Q: What does RPBE//r2SCAN+rVV10 give for the reaction AlH3(NMe3) → AlH2(NMe3)* + H* (AlH3(NMe3) = trihydrido(trimethylamine)aluminium) on pristine TiN(100) (in-plane cell area 1.16 nm²) (remark: r2SCAN+rVV10 missed its lab check on barriers; its electronic state is in doubt)?
A: The activation barrier from the adsorbed state is 1.69 eV and the ETS relative to the separated reactants is 0.83 eV.

Task: estimate the r2SCAN+rVV10 result for the reaction Si-H* + HfCp(NMe2)3 → Si-Hf(C5H5)(NMe2)2* + HNMe2 (HfCp(NMe2)3 = (cyclopentadienyl)tris(dimethylamido)hafnium) on Si(100)-(2×1), with one NH2 and one H on each dimer, and every NH2 on the same side of the row (1.18 nm² cell) (remark: this method missed its lab check on barriers; a lower path may exist).
Answer: activation barrier from the adsorbed state 0.88 eV and ETS relative to the separated reactants 0.11 eV